DFT results

1. CuCo5 (space group P-62m): DFT-PBEsol lowest optical phonon at the zone centre (negative if imaginary) 157.7 cm⁻¹
2. NiPdAu₂Sb₈ (space group I4/mmm): MACE-MPA-0 (machine-learned potential) lowest optical phonon at the zone centre (negative if imaginary) 33.68 cm⁻¹
3. HgSnSe (space group Cmme), +2% biaxial strain in the (001) plane, other dimensions held: rVV10 lowest optical phonon at the zone centre (negative if imaginary) -60.73 cm⁻¹
4. orthorhombic BeSiN2 (space group Pna21), +1.6% biaxial strain in the (001) plane: DFT-PBEsol lowest optical phonon at the zone centre (negative if imaginary) 288.6 cm⁻¹, mean electronic relative permittivity 4.619, long-wavelength refractive index (mean over directions) 2.149
5. Hf3Rh6Zn2Ga (space group Immm): MACE-MPA-0 (machine-learned potential) lowest optical phonon at the zone centre (negative if imaginary) 76.15 cm⁻¹
6. Cs3K2AgSb2 (space group R-3m), -3% biaxial strain in the (0001) plane: DFT-r2SCAN lowest optical phonon at the zone centre (negative if imaginary) 40.39 cm⁻¹
7. WGe₂ (tungsten digermanide) (space group I4/mmm), +2% biaxial strain in the (001) plane, other dimensions held: SevenNet-l3i5 (machine-learned potential) lowest optical phonon at the zone centre (negative if imaginary) 95.36 cm⁻¹
8. Cs2Na2OAt2 (space group I4/mmm): PBE0 lowest optical phonon at the zone centre (negative if imaginary) -94.15 cm⁻¹